DFT results

formula & space group & system & method & calculated band gap [eV] \\
\hline
HfZrO$_{4}$ & I-4m2 & ε$_{biax}$ = +0.75% in the (001) plane & HSE06 hybrid DFT & 5.61 \\
AlB$_{3}$P$_{2}$As$_{2}$ & P3m1 & ε$_{biax}$ = -1% in the (0001) plane & DFT (PBEsol) & 0.00 \\
SnAsS$_{3}$ & R-3 & - & HSE06 hybrid DFT & 1.51 \\
KB$_{3}$S$_{5}$ & P1 & - & r²SCAN+D3(BJ) & 2.88 \\